With HSE06 at r2SCAN's lattice, we obtain for a defect pair of an interstitial hydrogen atom and aluminum at the silicon position (H_i–Al_Si) in 4H-silicon carbide (4H polytype, charge state 0, point group Cs) a bond length H-C (at the defect) of 1.100 Å and a bond length Al-H (at the defect) of 1.718 Å. With RPBE at r2SCAN's lattice, we obtain for Mg on C's site next to interstitial H in C in Fd-3m (charge +1, Cs but nearly C3v symmetry) a bond length H-C (at the defect) of 1.018 Å.